perovskite YGaO3 (Pnma) / MACE-MPA-0+D3(BJ) (machine-learned potential) / heat of formation: -2.96 eV per atom
TaLaBa2O6 (C2/m, no. 12), Hf dopant on a La site, substituted fraction x = 1/4 / HSE06 (remark: doubtful: a missing or small moment may come from starting with too little spin, or none) / theoretical widest band gap in the vicinity of the Fermi level: 4.650 eV / total spin magnetic moment of the cell: 0.000 μ_B / largest single-site spin moment (m_max): 0.000 μ_B